Calculated properties

trigonal WMo5N3 (P3m1, trigonal), ε_biax = +3% in the (0001) plane by r2SCAN => atomic volume 12.4 A^3/atom
tetragonal Y6In3O2 (I4/mmm, tetragonal), ε_biax = +1.6% in the (001) plane by HISS => atomic volume 25.0 A^3/atom